half-Heusler NiVSb by DFT-r2SCAN → net moment 0.67 μB per atom
TaIn3S2 [P-6m2] by r²SCAN+rVV10 → net moment 0.00 μB per atom
Bi2Ag3RbCs2 [R-3m] by r²SCAN+rVV10 → net moment 0.00 μB per atom
SiO2 [Pm] by DFT-PBE → net moment 0.00 μB per atom
Mo2Tl3Cl9 [R3m] by r²SCAN+U → net moment 0.00 μB per atom
Mn2ZnO3 [P-3m1] by DFT-HSE06 → net moment 0.00 μB per atom
AuYLiGe2 [I-4m2] by DFT-r2SCAN → net moment 0.00 μB per atom
TaRuP [P-62m] by DFT-r2SCAN (remark: the magnetic order is undecided) → net moment 0.09 μB per atom
MnKSbCl6 [P312] by DFT-r2SCAN (remark: the magnetic order is undecided) → net moment 0.00 μB per atom
Au2KSb [P4/nmm] by r²SCAN+rVV10 → net moment 0.00 μB per atom
NaAsSeS [Cc] by DFT-r2SCAN → net moment 0.00 μB per atom
Cu2BiAgI6 [C2] by r²SCAN+rVV10 → net moment 0.00 μB per atom